DFT results

Q: What does LAK ΔSCF on r²SCAN geometries give for an In atom (with a share of the trapped electrons; neighbours O at 2.06, 2.13, 2.16 and 2.21 Å; nearest metal In at 3.02 Å; 2.19 Å from the defect) at an O vacancy (charge 0; the missing O was bonded to 3 In; nearest metals In at 1.8 Å, In at 1.9 Å, In at 2.2 Å, Zn at 3.4 Å and Zn at 3.5 Å) in amorphous indium-zinc oxide (5:1 In:Zn) (remark: not checked against measurements; a learned potential made the glass; it may ionize in a larger cell; includes a lasting rearrangement of the glass)?
A: The In 3d core-level binding energy shift relative to the In average in the defect-free film is 0.21 eV.